Y₂RuIr₃(0001) surface in R-3m, no. 166 by r2SCAN -> workfunction 2.97 eV
V2MoRu in Fm-3m, (311) surface by r2SCAN+rVV10 -> workfunction 3.98 eV
KPt₃Ga₄(001) surface in P4/mmm, no. 123 by r2SCAN -> workfunction 2.11 eV
Mo3Ru in Pm-3n, (210) surface by r2SCAN -> workfunction 4.43 eV
CoTa₃Se₆(0001) surface in P6₃22, no. 182 by r2SCAN -> workfunction 4.42 eV
Ca₂NiSi₃(110) surface in C222₁, no. 20, nonmagnetic calculation by r2SCAN -> workfunction 3.79 eV
Ti₃BN(001) surface in P2₁/m, no. 11 by r2SCAN -> workfunction 3.20 eV
Fe₂Pt(110) surface in I4/mmm, no. 139 by r2SCAN -> workfunction 4.83 eV